DFT results

dissociation of adsorbed CH₃CH₂OH into adsorbed CH₃CHOH and H on Br-precovered Mo(110) (5.3 Br atoms per nm²), supercell area of 1.12 nm²
functional: harmonic transition-state theory on optB88-vdW//rev-vdW-DF2
remark: the same calculation in rev-vdW-DF2 missed its lab check on clean surfaces' barriers; the barrier may be too high, as the path starts above the reactants' lowest state; the layer rearranges into a higher form than its reference, and a lower one may exist; any barrier to entering the layer is left out
log10(sr) at 300 °C, with sr the reactive sticking coefficient without blocking by the layer: -5.1

the reaction HCOOH* → COOH* + H* on Ru(0001) precovered with 1.9 (EtCp) per nm², 1.59 nm² cell
functional: harmonic transition-state theory on rev-vdW-DF2
remark: this method missed its lab check on clean surfaces' barriers; any barrier to entering the layer is left out
log10(sr) at 300 °C, with sr the reactive sticking coefficient without blocking by the layer: -0.2

decomposition of adsorbed Rh(CH₂CHCH₂)₃ to adsorbed Rh(CH₂CHCH₂)₂ and adsorbed CH₂CHCH₂ on Rh(111) with 10.2 preadsorbed O atoms per nm², supercell area of 1.57 nm²
functional: harmonic transition-state theory on optB88-vdW//rev-vdW-DF2
remark: the same calculation in rev-vdW-DF2 missed its lab check on clean surfaces' barriers; the path may rise further; any barrier to entering the layer is left out; only an estimate, as no saddle converged; may be too fast, as any rise to the separated fragments isn't counted
log10(sr) at 300 °C, with sr the reactive sticking coefficient without blocking by the layer: 0.0